1. W3Ni (P21/m): r2SCAN density 17.43 g/cm³, energy above competing phases 47 meV/atom, cohesive energy 7.12 eV/atom, states at Fermi level 0.46 per eV per atom
2. BiGaO3 (R-3): r2SCAN density 7.01 g/cm³, energy above competing phases 66 meV/atom, cohesive energy 4.36 eV/atom
3. Zr3As2Se4 (Immm): r²SCAN+D4 density 6.54 g/cm³, energy above competing phases 23 meV/atom, states at Fermi level 0.22 per eV per atom
4. Si3PCl (Pmn21): vdW-DF-cx density 2.26 g/cm³, energy above competing phases 50 meV/atom
5. YVSi (P4/nmm): r2SCAN density 4.89 g/cm³, energy above competing phases 42 meV/atom, cohesive energy 5.12 eV/atom, states at Fermi level 0.41 per eV per atom
6. Ac4Mn3AlSi4B12 (C222): r2SCAN density 6.49 g/cm³, energy above competing phases 44 meV/atom, cohesive energy 5.55 eV/atom, states at Fermi level 0.27 per eV per atom
7. YCo3B2 (P6/mmm): r2SCAN density 7.40 g/cm³, energy above competing phases 34 meV/atom, cohesive energy 5.52 eV/atom, states at Fermi level 0.32 per eV per atom
8. NiTi2Te5 (P-3m1): r²SCAN+rVV10 density 6.66 g/cm³, energy above competing phases 44 meV/atom, cohesive energy 4.04 eV/atom, states at Fermi level 0.41 per eV per atom
9. TeS2 (C2): r²SCAN+rVV10 density 3.94 g/cm³, cohesive energy 2.83 eV/atom
10. NiGa2ZrN4 (P31m): r2SCAN density 6.11 g/cm³, energy above competing phases 94 meV/atom, cohesive energy 5.16 eV/atom, states at Fermi level 0.08 per eV per atom
11. Zn2HfGeO6 (R3): r2SCAN density 7.56 g/cm³, energy above competing phases 85 meV/atom, cohesive energy 5.31 eV/atom
12. Bi2IrO5 (Pm): r²SCAN+rVV10 density 10.52 g/cm³, energy above competing phases 39 meV/atom, cohesive energy 4.55 eV/atom, states at Fermi level 0.27 per eV per atom